## ordered AlP0.25As0.75 (Pmm2)
PET-OMat-S (machine-learned potential) results
lowest q = 0 optical phonon frequency ν_opt (minus sign if imaginary): 86.79 cm^-1